Calculated properties

formula  symmetry  system  theory  remark  free-to-bound emission linewidth at room temperature (electron capture in charge state 0) [eV]
ordered Sr<sub>0.25</sub>Ca<sub>0.75</sub>HfO<sub>3</sub>  Pm, No. 6  Al on the Hf site (Al<sub>Hf</sub>), crystallographic site 2c, frac. coords. [0.99, 0.25, 0.46]  r2SCAN with HSE06 band edges  further charges may be stable  0.71